Ta2MnFe in P4/mmm, (110) face, 4.3 Å film
functional: PBEsol+SOC
remark: doubtful: it includes the strain energy of another functional's geometry
specific surface energy: 2.8 J/m^2

ZrRhCuIn in F-43m, (110) face, 4.5 Å film
functional: HSE06 hybrid DFT
remark: doubtful: it includes the strain energy of another functional's geometry
specific surface energy: 1.6 J/m^2